- 4H-SiC [P63mc], Mg on Si's site next to interstitial H, on the quasi-cubic site of Si, net spin 1 μB at charge 0 and 0 μB at charge -1: HISS (remark: such barriers missed their lab check, and real ones can be far lower) Marcus barrier for hole capture in charge state -1 0.11 eV
- bixbyite In2O3, interstitial H next to O-site N, net spin moment: 0 μB for charge +2, 1 μB for charge +1, metastable defect configuration for charge +2: HISS (remark: one charge is never the lowest (negative U); a lower electronic state was found; one vibration describes it poorly; from an extrapolated curve; such barriers missed their lab check, and real ones can be far lower) Marcus barrier for electron capture in charge state +2 0.13 eV
- beta-Ga2O3 [C2/m], K on Ga's site, on the Ga site with 6 O neighbours at a mean 2.00 Å, net spin 1 μB at charge +1 and 0 μB at charge 0: HISS (remark: the same atoms are lower as another defect; the host also self-traps holes; such barriers missed their lab check, and real ones can be far lower) Marcus barrier for hole capture in charge state 0 0.02 eV
- cubic GaAs, Ga-site Pd, μ_tot(q = 0) = 3 μB, μ_tot(q = -1) = 2 μB: HISS (remark: the spin is unsure; such barriers missed their lab check, and real ones can be far lower) Marcus barrier for electron capture in charge state 0 1.23 eV, Marcus barrier for hole capture in charge state -1 0.34 eV
- diamond cubic Si [Fd-3m], S on Si's site next to Sb on Si's site, net spin 0 μB at charge +1 and 1 μB at charge 0: HSE (remark: it has rearranged away from the named sites; depends on the cell's size; such barriers missed their lab check, and real ones can be far lower) Marcus barrier for electron capture in charge state +1 0.01 eV
- wurtzite AlN, Al-site C, net spin moment: 0 μB for charge -1, 1 μB for charge -2, metastable defect configuration for charge -1: DD-r2SCAN (remark: it has rearranged away from the named sites; one charge is never the lowest (negative U); other motions may carry the capture; one vibration describes it poorly; from an extrapolated curve; such barriers missed their lab check, and real ones can be far lower) Marcus barrier for hole capture in charge state -2 1.06 eV
- alpha-GaN, missing Ga atom next to Ga-site Ge, μ_tot(q = 0) = 2 μB, μ_tot(q = -1) = 1 μB: DD-r2SCAN (remark: the carrier changes its orbital on the way; such barriers missed their lab check, and real ones can be far lower) Marcus barrier for electron capture in charge state 0 0.71 eV, Marcus barrier for hole capture in charge state -1 0.53 eV